Simulation summary

Crystal  Space group  System  Functional  Remark  Result
benzene adsorbed on Ru(0001), with a quarter layer of O in hcp hollows (2×2)  -  coverage 0.99 per nm², intact  vdW-DF2  not checked against measurements  binding energy to the surface (negative if bound) -0.52 eV
Σ99 (557)[1-10] symmetric tilt grain boundary in fcc Rh  -  -  DFT-r2SCAN  -  min. Rh-Rh interatomic distance, d_min 2.53 Å
beta-Si3N4  P63/m  Pb on Si's site, net spin 0 μB at charge 0 and 1 μB at charge -1  DD-r2SCAN  one charge is never the lowest (negative U); such values missed their lab check  vertical emission energy for recombination of a conduction band electron with the defect in charge state 0 1.39 eV; E_abs for electron photoemission to the conduction band from q = -1 (vertical) 3.44 eV; vertical PL energy, valence band hole captured by the defect at q = -1 3.51 eV; Franck-Condon photoionization energy for hole release from charge 0 5.56 eV
RuCp2 adsorbed on Si(100)-(2×1), with one H on each dimer atom  -  coverage 0.85 per nm², intact  r2SCAN+rVV10  -  adsorption-induced deformation energy of the surface 0.00 eV; molecular deformation energy on adsorption 0.00 eV; ΔE_int of the deformed adsorbate and slab -0.52 eV; non-local van der Waals contribution to the adsorption energy -0.41 eV
the aqueous oxidation of the Si-H bond of SiHF2-H by peracetic acid  -  3 further explicit waters, etchant at 1 mol/L, multistep oxidation  LC-ωPBE-D3(BJ)/SMD//B3LYP-D4  this method missed its lab check; the change with temperature is unreliable  log10 of the Eyring rate constant per bond (s⁻¹) at 80 °C and 1 M etchant -2.8
otherwise Cl-passivated Si(001)-2×1 surface  -  reaction SiHCl(g) → SiHCl* (addition to dangling bonds; the Si atom bridges the two sites) at the two atoms of one dimer (bare Ge and bare Ge), 2.36 nm² cell  HSE06-D3(BJ)//r2SCAN+rVV10  not checked against measurements  E_rxn (product vs. separated reactants) -3.00 eV
cubic BAs  F-43m  point defect Ni_B, charge -1, 2 unpaired electrons  DFT-r2SCAN  -  distance of the nickel atom from its nominal lattice position 0.10 Å
interfacial Cu in the Mo(110)/N-TiN(111) coincidence interface (N-terminated TiN)  -  one solute atom per 0.98 nm², matched at 14:13 surface cells, rotated by 0.8°, TiN strained by 0.2% and -2.7%  DFT-r2SCAN  this method missed its lab check; an idealized interface, with no sites tried inside the TiN; the fracture surfaces are metastable  solute-induced change in the work of separation per solute atom in the Rice-Wang model, solute on the TiN side after fracture (negative = embrittling) -0.93 eV; change in ideal work of separation per unit area on solute segregation, solute remaining on the TiN surface -0.15 J/m²